Computed values

According to PBEsol on HSE06 geometries, Ti on the Y site (Ti_Y) in bixbyite yttria (charge 0, spin 1/2, on the Y site with 6 O at a mean 2.28 Å, about S6 symmetry, nucleus: Ti with 6 O at 2.14 to 2.16 Å, part of the defect and with the most spin) (remark: not checked against measurements) has a quadrupole coupling constant eQV_zz/h for titanium-47 of -23.9 MHz.
At the HSE06 level, Ni on the Ti site (Ni_Ti) in tetragonal STO in I4/mcm, tetragonal (charge -2, spin 1, about C4h symmetry, nucleus: Ti with 6 O at 1.82 to 2.05 Å, 3.85 Å from the atom with the most spin, mean of 6 alike) (remark: not checked against measurements; some of the distortion may be the host's own) shows a quadrupole coupling constant eQV_zz/h for titanium-47 of -16.1 MHz and a quadrupole asymmetry parameter of 0.02.